formula  space group  theory  result
Ta$_4$WRu  P4/mmm  DFT (r2SCAN)  shear modulus 92.2 GPa; Young's modulus 246 GPa; Poisson ratio 0.33; density 16.6 g/cm³; hydrostatic bulk modulus 245 GPa; universal anisotropy index 0.02
CsCoScF6  C2/m  r²SCAN+U  nearest neighbours (Co–F) 1.99 Å; nearest neighbours (Sc–F) 2.00 Å; nearest neighbours (Cs–F) 3.06 Å
La$_2$Ag$_2$Al$_3$  C2/m  DFT (r2SCAN)  states at the Fermi level per eV per atom of its element (La 5d) 0.85; states at the Fermi level per eV per atom of its element (La 4f) 0.085; states at the Fermi level per eV per atom of its element (Ag 4d) 0.067; states at the Fermi level per eV per atom of its element (Al 3p) 0.47
Ta$_2$NbSe$_6$  C2/m  r²SCAN+rVV10  quadrupole coupling size (Nb) 48.9 MHz; highest NQR line (Nb) 7.81 MHz
Y$_2$Pt$_3$Ga$_5$  Cmc2$_1$  DFT (r2SCAN)  plasma frequency 3.73 eV; rms Fermi velocity 4.90 ×10⁵ m/s; resistivity times mean free path 18.6 ×10⁻¹⁶ Ω m²; lowest plasma frequency 1.92 eV; highest plasma frequency 5.37 eV; resistivity times mean free path along best axis 9.60 ×10⁻¹⁶ Ω m²
La$_2$Ni$_6$Al  P$\bar{3}$m1  DFT (r2SCAN)  interband ε2 (0.5 eV) 39; interband ε2 (0.75 eV) 44; interband ε2 (1 eV) 42; interband ε2 (1.25 eV) 37; interband ε2 (1.5 eV) 32; interband ε2 (2 eV) 23
SrFeZr$_2$N$_4$  Cmcm  DFT (r2SCAN)  mean Bader basin volume (Sr) 16.0 Å³; mean Bader basin volume (Fe) 9.3 Å³; mean Bader basin volume (Zr) 11.3 Å³; mean Bader basin volume (N) 14.2 Å³
ordered Na$_{1.5}$Li$_{0.5}$ZrO$_3$  C2/m  hybrid DFT (HSE06)  theoretical band gap 6.1 eV
Sr$_2$CrAmO$_6$  P2$_1$/c  r²SCAN+U  magnetic moment 0.7 μB per atom
ScPt$_2$  Pnma  DFT (r2SCAN)  interband ε2 (3 eV) 16; interband ε2 (5 eV) 12
Ni$_2$S$_3$  R$\bar{3}$c  DFT (r2SCAN)  mean Bader basin volume (Ni) 9.5 Å³; mean Bader basin volume (S) 18.4 Å³
CaCu$_2$GeSe$_4$  I$\bar{4}$2m  DFT (r2SCAN)  electrons per atom (filled shells, Cu 3d) 9.8; band centre from the valence band top (filled shells, Cu 3d) -1.73 eV; electrons per atom (filled shells, Ge 4s) 1.3; band centre from the valence band top (filled shells, Ge 4s) -10.09 eV; electrons per atom (filled shells, Ge 4p) 2.2; electrons per atom (filled shells, Se 4p) 4.8
Sc$_3$RhAl$_3$Si$_2$  P$\bar{6}$2m  DFT (r2SCAN)  states at the Fermi level 0.31 per eV per atom
CaPdAu$_3$  Cmcm  DFT (r2SCAN)  plasma frequency 4.23 eV; rms Fermi velocity 6.27 ×10⁵ m/s; resistivity times mean free path 18.6 ×10⁻¹⁶ Ω m²; lowest plasma frequency 3.78 eV; highest plasma frequency 4.50 eV; resistivity times mean free path along best axis 16.4 ×10⁻¹⁶ Ω m²
Rh$_5$Cu  Cm  DFT (r2SCAN)  mean Bader charge (Rh) -0.05 e; mean Bader charge (Cu) 0.24 e
LaRu$_2$SbN  Cmcm  DFT (r2SCAN)  colour CIELAB (L*) 76; colour CIELAB (a*) 1; colour CIELAB (b*) 1; colour CIELAB (C*) 2
BaLaCuTe$_3$  P2$_1$/m  hybrid DFT (HSE06)  theoretical least direct gap 1.16 eV; theoretical band gap with spin-orbit coupling 1.01 eV; theoretical least direct gap with spin-orbit coupling 1.01 eV
Ba$_3$Au$_2$In$_9$  Immm  DFT (r2SCAN)  resistivity times mean free path along worst axis 28.4 ×10⁻¹⁶ Ω m²
Gd$_3$Ni$_2$Hg$_2$  Cmmm  DFT (r2SCAN)  formation energy -0.5 eV per atom
BaBiF$_5$  Pbcm  DFT (r2SCAN)  volume 18 Å³ per atom
C$_{20}$H$_{12}$Ag$_2$O$_4$  C2/c  r²SCAN+rVV10  electrons per atom (filled shells, O 2p) 4.7; band centre from the valence band top (filled shells, O 2p) -4.30 eV
Mg$_5$MoRh$_6$  Immm  DFT (r2SCAN)  plasma frequency 3.89 eV; rms Fermi velocity 4.86 ×10⁵ m/s; resistivity times mean free path 16.6 ×10⁻¹⁶ Ω m²; lowest plasma frequency 3.26 eV; highest plasma frequency 4.25 eV; resistivity times mean free path along best axis 13.4 ×10⁻¹⁶ Ω m²
C$_6$H$_{15}$N$_3$O$_7$  C2/c  hybrid DFT (HSE06)  theoretical least direct gap 5.70 eV; theoretical band gap with spin-orbit coupling 5.66 eV
NbFeNiRu  Pmmm  r²SCAN+SOC  magnetic anisotropy constant 0.24 MJ/m³; magnetic anisotropy energy 0.079 meV per magnetic atom; magnetic anisotropy field 1.0 T; magnetic hardness parameter 0.94; bound on the energy product 67 kJ/m³; spin magnetisation 0.58 T
LuBi$_3$O$_6$  R$\bar{3}$  r²SCAN shifted to the HSE06 gap+SOC  refractive index at 589 nm (across c) 2.50; refractive index at 589 nm (along c) 2.36
Ni$_2$Au$_2$In  P4/mbm  DFT (r2SCAN)  nearest neighbours (Ni–Ni) 2.37 Å; nearest neighbours (Ni–In) 2.56 Å; nearest neighbours (Ni–Au) 2.65 Å
BaNb(BO3)2  R-3  DFT (r2SCAN)  hole mass (in the ab plane) 3.5 m_e
Mg3NiIn3Ge2  P-62m  DFT (r2SCAN)  resistivity times mean free path along worst axis 40.6 ×10⁻¹⁶ Ω m²
Co2Sn3S3  R-3  DFT (r2SCAN)  elastic constant (C15) 1.2 GPa
LaNpN3  Imma  hybrid DFT (HSE06)  theoretical band gap 1.7 eV
CdBe$_2$F$_6$  C2/c  r²SCAN shifted to the HSE06 gap  onset of direct absorption at 1 per μm 7.71 eV; theoretical onset above band gap 0.37 eV; onset of direct absorption at 10 per μm 8.49 eV; direct absorption at 589 nm 0.00 per μm; efficiency of an ideal solar cell 0.5 μm thick by direct absorption 0.0 %
Sc$_3$NiGe$_3$  C2/m  DFT (r2SCAN)  electrons per atom (filled shells, Ge 4p) 3.2; band centre from the Fermi level (filled shells, Ge 4p) -3.11 eV